compound; system; method; remark; O 1s BE shift (initial state only) vs. mean O BE of the defect-free film [eV]; ΔE_B(O 1s, initial state) with respect to the same site in the defect-free cell [eV]
amorphous InGaZnO₄ (a-InGaZnO₄); "O atom (neighbours Ga at 1.84 Å (which has 4 O), In at 2.06 Å (4 O), In at 2.22 Å (6 O); 2.46 Å from the defect) at an O vacancy (charge +2; the missing O was bonded to 2 In and 1 Ga; nearest metals Ga at 2.1 Å, In at 2.5 Å, In at 2.5 Å, Ga at 2.6 Å and Ga at 3.3 Å)"; r2SCAN meta-GGA; "not checked against measurements; a learned potential made the glass; without the cell's charged background, about 0.2 eV higher per unit of positive charge; with the core hole its sign may differ"; 0.33; 0.60